crystal; space group; functional; shear modulus [GPa]; Young's modulus [GPa]
orthorhombic AuRbCs2Ge4; #59; r2SCAN+rVV10; 10; 25
triclinic Mo2NaO4; #2; r2SCAN+rVV10; 43; 112
monoclinic MgCaPN3; #9; DFT-r2SCAN; 77; 197
monoclinic SrB2O4; #15; r2SCAN+rVV10; 38.3; 98.8
tetragonal BeCaC; #129; DFT-r2SCAN; 35; 86
rhombohedral PtNiTe2; #160; DFT-r2SCAN; 20; 52
Al3O4Cl; R-3; r2SCAN+rVV10; 17; 44
rhombohedral HoOCl; #166; r2SCAN+rVV10; 24; 60
Na4SiS4; P-421c; DFT-PBE; 10; 25
Be4CoS5; I-4; DFT-r2SCAN; 59; 147
ScPd2Tl; Fm-3m; DFT-r2SCAN; 33; 91
Cu2GaAlS4; I-4; DFT-r2SCAN; 39; 101